DFT results

r2SCAN+rVV10 run on α-cristobalite SiO2(101) with 4.9 single silanols per nm², etch step (*CH2)(*O)2SiF + CH3F(g) → (*O)2SiF2 + *CH2(CH3) (CH3F breaking the Si-C back bond; CH2 in place of one of the site's O neighbours), 1.63 nm² cell (remark: the product probably lies well above its usual form) finished: bond distance of the new Si–F bond in the final state = 1.57 Å, length of the new C-C bond in the product = 1.53 Å
r2SCAN+rVV10 run on Si(110), with one F on each top Si atom, etch step (*Si)(*SiF)2SiF + HF(g) → (*SiF)2SiF2 + *SiH (HF breaking the Si-Si back bond), 1.25 nm² cell finished: bond length d_Si–F in the product for the bond formed in the reaction = 1.59 Å, bond length d_Si–H in the product for the bond formed in the reaction = 1.50 Å
r2SCAN+rVV10 run on Si₃N₄(0001) (β phase) covered by NH₂ at 6.0 per nm² and NH at 6.0 per nm², etch step (*N)2(*NH)Si(NH2) + HF(g) + H2O(g) → (*N)2(*NH)SiF + H2O(g) + NH3(g) (HF replacing NH2, with H2O as the proton's relay), 1.50 nm² cell finished: bond distance of the new Si–F bond in the final state = 1.61 Å